Q: What does optB88-vdW//rev-vdW-DF2 give for the surface reaction Ir(CH2CHCH2)(CO)3(ads) → Ir(CH2CHCH2)(CO)2(ads) + CO(ads) on CH2CHCH2-covered Ir(111) (3.1 CH2CHCH2 per nm²) (1.61 nm² cell) (remark: the same calculation in rev-vdW-DF2 missed its lab check on clean surfaces' barriers)?
A: The ETS relative to the gas-phase reactant is -2.68 eV.

Q: What does r²SCAN give for 4H-SiC (P63mc) with Al on 0.781% of the C sites (3.8×10²⁰ cm⁻³) (periodic array of neutral dopants, site beside 4 Si (quasi-cubic), at the undoped r2SCAN lattice, site symmetry 3m, no spin-orbit coupling) (remark: not checked against measurements; another form is close in energy, and other methods may prefer it)?
A: The calculated mean energy of the majority-spin in-gap impurity band above the valence band maximum is 0.89 eV, the calculated offset from the valence band maximum to the bottom of the majority-spin in-gap dopant band is 0.66 eV, the calculated energy above Ev of the top of the majority-spin impurity band in the band gap is 1.07 eV, the proportion of majority-spin in-gap impurity band states occupied by electrons is 100 %, the fraction of the majority-spin in-gap impurity band localized on Al is 20 % and the total projected weight on Al's neighbors of the in-gap impurity states in the majority spin channel is 29 %.